Computed values

| Formula | Space group | Method | Result |
|---|---|---|---|
| AcCuTh2N4 | Cmcm | r²SCAN | average electron effective mass 1.30 m0 |
| Mg4Ir3Cu | I4/mmm | r²SCAN | Bader volume averaged over Mg sites 5.0 Å³; Bader volume averaged over Ir sites 26.7 Å³; Bader volume averaged over Cu sites 18.1 Å³ |
| AgCeFr2Br6 | Fm-3m | r2SCAN+U | E above hull 0.0 meV atom⁻¹; calculated density 5.12 g/cc |
| RbSbClF3 | P-1 | HSE06 | computed smallest direct gap 5.36 eV; computed E_g (with SOC) 5.22 eV; computed min. direct gap (incl. SOC) 5.31 eV |